First-principles data

orthorhombic Ir2BaSi2 in No. 70
functional: r2SCAN
Ir quadrupolar coupling magnitude: 266 MHz
highest ν_NQR(Ir): 147 MHz

hexagonal IrTc3 in No. 194
functional: r2SCAN
Ir quadrupolar coupling magnitude: 115 MHz
highest ν_NQR(Ir): 57.5 MHz

orthorhombic Pd2IrNb2 in No. 71
functional: r2SCAN
Ir quadrupolar coupling magnitude: 182 MHz
highest ν_NQR(Ir): 104 MHz

tetragonal Au4Mg3Ca in No. 123
functional: r2SCAN
Au quadrupolar coupling magnitude: 64.4 MHz
highest ν_NQR(Au): 32.5 MHz